* GaInO₃ (R3c), V_Ga (q = 0), simulation box of 40 atoms: PBE mean outward shift of the defect site's first shell of neighbours 0.221 Å, largest shift of a host atom 0.282 Å
* Cd₃S₄Zn (P-43m): WC (remark: doubtful: it includes the strain energy of another functional's geometry) energy of mixing from CdS and ZnS in the F-43m structure 10.17 meV/atom